Task: estimate the r2SCAN+rVV10//rev-vdW-DF2 result for the surface reaction RhCl(PF3)2_ads → Rh(PF3)2_ads + Cl_ads on Rh(111) with 3.8 × 10¹⁴ cm⁻² of preadsorbed NH (supercell area of 1.57 nm²) (remark: the same calculation in rev-vdW-DF2 missed its lab check on clean surfaces' barriers; the slab's lower magnetic state isn't used).
Answer: transition-state energy relative to the gas-phase reactant -3.25 eV and difference in gas-referenced transition-state energy between the covered and clean surfaces (covered − clean) 0.41 eV

Task: estimate the DFT (r2SCAN) result for an O atom (bonded to 1 Ga and 2 Zn; 2.93 Å from the defect) at an O vacancy holding one H (charge -1; as H on metal; the missing O was bonded to 1 In and 3 Zn; nearest metals Zn at 1.7 Å, Zn at 1.9 Å, Zn at 2.6 Å, In at 3.1 Å and Ga at 3.3 Å) in amorphous form of InGaZnO4 (remark: such values missed their lab check; a learned potential made the glass; metals trap two of the electrons, and in HSE06 such forms are almost never as stable as charge +1).
Answer: ¹⁷O quadrupole coupling constant (C_Q) 4.78 MHz and ηQ 0.50

Q: What does rev-vdW-DF2 give for the reaction SiHOC(CH3)(CHC(CH3)(O))* → SiOC(CH3)(CHC(CH3)(O))* + H* on Cu(111) (remark: this method missed its lab check)?
A: The activation energy from the adsorbed reactant is 0.59 eV.

Q: What does DFT (PBEsol) give for Na3AgIn2 (space group Fd-3m) (r2SCAN structure)?
A: The product of bulk resistivity and electron mean free path, ρ₀λ, for constant mean free path is 33.9 ×10⁻¹⁶ Ω m².